Simulation summary

LC-ωPBE-D3(BJ)/SMD//B3LYP-D4 with no outer waters run on substitution of C2H3O2⁻ for H2O in aqueous [Mo(H2O)6]³⁺ to form [Mo(C2H3O2)(H2O)5]²⁺, ligand, in any protonation state: acetate (remark: the same calculation in ωB97M-V/SMD missed its lab check; the method's mean absolute error on like measurements is 10.4 log units) finished: log10 of the complex formation constant at 25 °C = 13.6